Sr3HfTi2O9 [P4/mmm]
functional: DFT-PBE
wavenumber of the lowest-lying optical phonon at the Brillouin zone centre (negative if imaginary): -216.2 cm⁻¹

ScI3 [P-31m]
functional: PBE+D3(BJ)
computed energy band gap: 1.9 eV

InBN2 [P3m1]
functional: DFT-PBEsol
remark: without LO-TO splitting
maximum zone-center phonon frequency (no LO-TO splitting): 1136 cm⁻¹

MgSiN2 [P-6m2]
functional: DFT-r2SCAN
ρ_calc: 2.561 g/cm³
mean nearest-neighbour distance: 1.854 Å
a-axis lattice constant: 3.211 Å
lattice parameter c: 5.841 Å
Mg-site bond length averaged over the 3 nearest neighbours: 1.854 Å
experimental value: MgSiN2 (Pna21): density 3.12 g/cm³ (X-ray density, X-ray powder diffraction)

SbAlNP [P3m1]
functional: DFT-PBEsol
formation enthalpy: -0.1 eV/atom

Li3Pb [Fm-3m]
functional: revPBE+D3(BJ)
elastic stiffness constant C44: 38.89 GPa
polycrystalline Poisson's ratio ν (Hill average): 0.217

GeSi6C7 [R3m]
functional: B3LYP
computed direct band gap: 4.762 eV

CdInAlO4 [R3m], +4.5% [11-20]/[0001] shear strain
functional: DFT-PBE
remark: doubtful
hole effective mass (harmonic mean over directions): 2.671 m0